Calculated properties

According to DFT (r2SCAN), Ho₃Pt₂(100) surface (P4/mbm) has a surface energy γ of 1.21 J/m2.
As measured, Dy2O3 (Ia-3) has a band gap of 4.9 eV. According to hybrid DFT (HSE06), dysprosia (R3̄m) (remark: 4f levels left out) has a calculated band-gap energy of 4.60 eV.
According to DFT (r2SCAN), CaHf4Nb6Sn4C8 (P2/m) has a volume per atom of 15.9 Å3/atom.
According to DFT (r2SCAN), bismuth indate (I4/m) has a ρ_calc of 7.14 g/cm3, a formation energy with respect to competing phases of 161 meV/atom and a cohesion energy of 4.05 eV/atom.
At the DFT (r2SCAN) level, gallium antimonate (P2₁2₁2) shows an enthalpy of formation of -1.78 eV/atom.
At the hybrid DFT (HSE06) level, fluor-topaz (Al₂SiO₄F₂) shows a calculated band-gap energy of 8.07 eV.
According to DFT (r2SCAN), NaAg₂Mg₂Ga₃S₈(010) surface (Pc) has a surface energy γ of 0.46 J/m2.
At the DFT (r2SCAN) level, MnAlAs2 (P3m1) shows a ρ_calc of 4.61 g/cm3, a formation energy with respect to competing phases of 207 meV/atom, a cohesion energy of 3.47 eV/atom and a Fermi-level density of states of 0.25 per eV per atom.
According to r2SCAN+rVV10, AuRhS₂ (R3̄m) (gap: HSE06, wavelength: 589, thickness: 500) has a calculated EP at the smallest direct gap of 1.45 eV.
At the r2SCAN+rVV10 level, NbVO₂F₆ (Amm2) shows a volume per atom of 12.3 Å3/atom.
At the DFT (r2SCAN) level, NaPd₃AsP₅ (Cc) shows a ρ_calc of 5.40 g/cm3, a formation energy with respect to competing phases of 37 meV/atom and a cohesion energy of 3.79 eV/atom.
At the hybrid DFT (HSE06) level, La₃Sc₂Al₂BO₁₂ (I4₁/acd) shows a calculated smallest valence-to-conduction band separation at the same k-point of 4.28 eV and a ρ_calc of 5.17 g/cm3.
At the DFT (r2SCAN) level, NiIr₃Si₄ (P2₁/m) shows a volume per atom of 13.8 Å3/atom.
According to DFT (r2SCAN), Hf₃AlBiN₂ (Pmma) has an enthalpy of formation of -1.04 eV/atom.
At the the study of a defect (r2SCAN, against HSE06's band edges) level, interstitial Cu in Ba2GaTaO6 (Fm-3m) shows a defect formation energy at mid-gap under the most favorable growth conditions of 4.68 eV and a mid-gap formation enthalpy ΔHf of the Cu interstitial (Δμ_Cu = 0 relative to the element) of 4.68 eV.
At the r2SCAN+rVV10 level, Ca₂FeO₃I (P4/nmm) shows a ρ_calc of 4.41 g/cm3, a formation energy with respect to competing phases of 9 meV/atom and a cohesion energy of 5.21 eV/atom.
At the r2SCAN+rVV10 level, Ag₃SF (P1̄) shows a magnetic moment of 0.00 μ_B/atom.
According to r2SCAN+rVV10, Rb₂₂Zn₅As₁₀O(001) surface (P1̄) (alternative termination) (remark: perhaps lowered by a distortion) has a surface energy γ of 0.21 J/m2.
According to DFT (r2SCAN), Y₁₁Ni₆₀C₆ (Im3̄m) has an enthalpy of formation of -0.23 eV/atom.
At the DFT (r2SCAN) level, Mn₂Ir₃Pd₂ (I4/mmm) shows a modulus of rigidity (G) of 113 GPa and a modulus of elasticity in tension of 288 GPa.
At the r2SCAN+rVV10 level, Sm₅Ag₂Sb(301) surface (I4/mcm) shows a surface energy γ of 1.22 J/m2.
According to DFT (r2SCAN), SrIrGa₄ (Pmma) (elements: metals) has a minimum site-exchange energy of two unlike atoms of 1.64 eV.
According to DFT (r2SCAN), Pt9Al (P-1) has an enthalpy of formation of -0.28 eV/atom.
At the r2SCAN+rVV10 level, OsGa₂(001) surface (Fddd) shows a surface energy γ of 2.27 J/m2.
Experimentally, ReSi (P213) has a band gap of 0 eV (FeSi type, a metal, no gap). According to hybrid DFT (HSE06), FeSi-type rhenium monosilicide has a calculated band-gap energy of 0.00 eV.
According to r2SCAN+rVV10, Ba₃Ag₄ (R3̄) has an enthalpy of formation of -0.18 eV/atom.
According to DFT (r2SCAN), the (11-20) surface of KNa3 (P63/mmc) has a work function of 2.56 eV.
According to DFT (r2SCAN), Sc₂Ti₂O₅Se₂ (I4/mmm) has a magnetic moment of 0.00 μ_B/atom.
According to RPBE, TiRu₄Ga₅(100) surface (Cmmm) (slab: large) has an adsorption energy of NH₃ calculated with the RPBE functional of -0.25 eV.
According to DFT (r2SCAN), BaPbSi3O9 (P-6c2) has a bulk modulus K of 107 GPa.
Experimentally, BaMoO3 (Pm-3m) has a shear modulus of 94 GPa (cubic perovskite). At the DFT (r2SCAN) level, cubic perovskite BaMoO₃ shows a modulus of rigidity (G) of 96 GPa and a modulus of elasticity in tension of 245 GPa.
In the lab, Mg3(PO4)2 (farringtonite, P21/c) shows a formation enthalpy of -3780.7 kJ/mol (298 K). At the HSEsol level, trimagnesium phosphate (P2₁/c) shows an enthalpy of formation of -2.79 eV/atom.